Calculated properties

Li<sub>2</sub>BaCl<sub>4</sub> (I422); r²SCAN; cathodic limit vs. Li: 0.00 V; specific capacity for lithium removal in the first oxidation step: 183 mAh/g; Li capacity of the first reduction step: 0 mAh/g
CsLi<sub>2</sub>Cl<sub>3</sub> (Immm); r²SCAN; cathodic limit vs. Li: 0.00 V; specific capacity for lithium removal in the first oxidation step: 212 mAh/g; Li capacity of the first reduction step: 0 mAh/g